Calculated properties

Crystal, Space group, System, Method, net spin magnetization summed over all La sites [electrons], net spin magnetization summed over all O sites [electrons], net spin magnetization summed over all Sc sites [electrons]
hexagonal La2O3, P-3m1, "Sc on La's site, charge +1, spin 1/2, about Cs symmetry", DFT-HSE06, -0.01, 1.02, -0.01